r2SCAN meta-GGA run on Y2AuSn2 (space group No. 12) finished: ⟨q_Bader⟩(Y) = 1.61 e, ⟨q_Bader⟩(Au) = -1.44 e, ⟨q_Bader⟩(Sn) = -0.89 e
HSE06 hybrid DFT run on sinkankasite (MnAl(HPO4)2(OH)·6H2O) finished: maximum absolute local magnetic moment on Mn (atomic-sphere integration) = 4.26 Bohr magnetons